Calculated properties

According to SCAN, PbMoCSn (P3m1, #156) has an average DOS within approximately ±0.2 eV of the Fermi level of 0.605 states/eV per atom and an average band velocity magnitude at EF of 4.903 10⁵ m/s.
At the GGA-PBEsol level, YGa2 (P6/mmm, #191) shows an average DOS within approximately ±0.2 eV of the Fermi level of 0.418 states/eV per atom and an average band velocity magnitude at EF of 6.431 10⁵ m/s.
At the DFT-LDA level, Hf2Ta3C5 (C2/m, #12) (ε = -3% along [010], all other strain components zero) shows an average DOS within approximately ±0.2 eV of the Fermi level of 0.273 states/eV per atom.
According to GGA-PBE, Cu2AgF3 (P-3m1, #164) (remark: doubtful) has an average DOS within approximately ±0.2 eV of the Fermi level of 0.675 states/eV per atom.
At the GGA-PBEsol level, MoGa (Cmcm, #63) shows an average DOS within approximately ±0.2 eV of the Fermi level of 0.801 states/eV per atom and an average band velocity magnitude at EF of 3.667 10⁵ m/s.
According to DFT-LDA, ReWS4 (Pm) has an average DOS within approximately ±0.2 eV of the Fermi level of 0.447 states/eV per atom.
According to PBE+SOC, CuSn4 (Ccce, #68) (under uniaxial strain of -2% in the [010] direction) has an average DOS within approximately ±0.2 eV of the Fermi level of 0.452 states/eV per atom.
According to GGA-PBE, W2PtSe2Te4 (P3m1) (on the lattice of Cr2PtSe2Te4) (remark: doubtful) has an average DOS within approximately ±0.2 eV of the Fermi level of 0.367 states/eV per atom.
According to DFT-LDA, FeNbS4 (P-6m2, #187) has an average DOS within approximately ±0.2 eV of the Fermi level of 0.716 states/eV per atom, a spin polarisation in the vicinity of the Fermi level of -12.39 % and a largest on-site spin moment of 1.239 μ_B.
At the LAK level, TaSnS3Se (P3m1, #156) shows an average DOS within approximately ±0.2 eV of the Fermi level of 0.429 states/eV per atom.
According to PW91, TiYAl2O6 (P-3m1, #164) (remark: doubtful: the average over energy may be far from the value at the Fermi level itself, and can even change the other way) has an average DOS within approximately ±0.2 eV of the Fermi level of 0.269 states/eV per atom.
According to WC, TiNbO4 (I-4m2) (+1.6% uniaxial strain along [110], other dimensions held) has an average DOS within approximately ±0.2 eV of the Fermi level of 0.633 states/eV per atom, a spin polarisation in the vicinity of the Fermi level of 48.55 %, a largest on-site spin moment of 0.358 μ_B, an energy relative to the unstrained structure of 2.786 meV/atom and a uniaxial tensile stress (negative in compression) of 4.524 GPa.